HSE06@PBE gives a sheet of 1T-HfS2 (P-3m1) (3 layers) an electron affinity of 4.86 eV.
PBE gives the (10-10) face of 4H-SiC (8.0 Å film, hydrogen-capped) an electron affinity of 2.27 eV.
BLYP predicts that the (100) surface of HfPtGe2 (Pmn21) (3.8 Å film) has an electron affinity of 3.79 eV.
LDA predicts that an atomically thin sheet of PtPdSe2S2 (Pc) (2 layers) has an electron affinity of 4.41 eV.
PBEsol predicts that the (110) face of ordered Mg0.5Zn0.5O (P4/mmm) (8.5 Å film) has an electron affinity of 3.28 eV.
r2SCAN gives the (11-20) surface of Al2O3 (R3m) (10.6 Å film) an electron affinity of 3.06 eV. Experimentally, Al2O3 (phase not stated) has an electron affinity of 1.92 eV.
HSEsol gives an atomically thin sheet of Sb2SeTe2 an electron affinity of 4.28 eV.
revPBE+D3(BJ) predicts that the (10-10) face of wurtzite GeC (P63mc) (8.4 Å film, hydrogen-capped) has an electron affinity of 1.45 eV.
HSE06 predicts that the (11-20) surface of delafossite LaCuO2 (R-3m) (7.6 Å film) has an electron affinity of 1.30 eV.
HSE03 gives an atomically thin sheet of Bi3SbTe6 (Cm) (2 layers) an electron affinity of 4.39 eV.
HSE06@PBE gives the (10-10) face of wurtzite AlP (6.7 Å film) an electron affinity of 3.65 eV.
HSE06 predicts that the (11-20) face of LiSbO3 (R-3) (5.2 Å film) has an electron affinity of 4.55 eV.
PBEsol predicts that the (001) face of ZnSnO3 (C2/m) (7.5 Å film) has an electron affinity of 5.97 eV.
r2SCAN gives the (001) face of ordered Hf0.5Zr0.5O2 (P-421m) (6.4 Å film) an electron affinity of 2.02 eV.
HSE06@PBE gives the (10-10) surface of 4H-ZnSe (P63mc) (3.4 Å film) an electron affinity of 3.32 eV. As measured, ZnSe (F-43m) has an electron affinity of 4.09 eV (approximate value).
PBE+D3(BJ) predicts that an atomically thin sheet of Hf2ZrSe6 (C2/m) (2 layers) has an electron affinity of 5.11 eV.
revPBE predicts that a (110) film of GaSb (about 9 Å thick) has an electron affinity of 3.68 eV.
r2SCAN predicts that an atomically thin sheet of Pt3TeSe5 (remark: doubtful) has an electron affinity of 4.10 eV.
r²SCAN+D4 gives an atomically thin sheet of In3GaSe3S (Cm) (2 layers) (remark: doubtful) an electron affinity of 4.39 eV.
LDA predicts that an atomically thin sheet of AuScSSe (P3m1) (1 layer) (remark: doubtful) has an electron affinity of 5.17 eV.
PBEsol predicts that the (100) face of tetragonal GeO2 (6.6 Å film) has an electron affinity of 6.19 eV.
LDA gives a (100) film of ScIn3Te4 (about 8 Å thick) an electron affinity of 4.65 eV.
RPBE gives the (100) face of ZrO2 (P42/nmc) (5.4 Å film) an electron affinity of 1.75 eV. Experimentally, ZrO2 (phase not stated) has an electron affinity of 2.5 eV.
PBE+D3(BJ) gives a sheet of GeSSe (P3m1) (1 layer) (remark: doubtful) an electron affinity of 5.48 eV.